Simulation summary

* Ti in P63/mmc, Cr migration by the interstitial mechanism: PBEsol on r2SCAN geometries (remark: the same calculation in r2SCAN missed its lab check; a lower path may be missing) energy of the highest transition state relative to the substitutional impurity 1.12 eV
* elemental tantalum (Ta) in #136, migration of the silver interstitial: PBEsol on r2SCAN geometries (remark: the same calculation in r2SCAN missed its lab check; a lower path may be missing) energy of the highest transition state relative to the substitutional impurity 4.63 eV